First-principles data

The band of the rock of CH3 bonded to C (mixed with the C-C stretch of CH3 bonded to C; the 3rd highest in wavenumber of 3 such; one mode per cell) at the reacting site after the step O-H* + SiMe3(NEt2) → O-SiMe2(NEt2)* + CH4 on hydroxylated α-cristobalite SiO₂(101) (single silanols, 4.9 OH/nm²) (cell area 1.6 nm²) was studied in PBEsol (remark: such values missed their lab check in r2SCAN+rVV10; the product may have lower forms), where its harmonic wavenumber equals 1062 cm-1.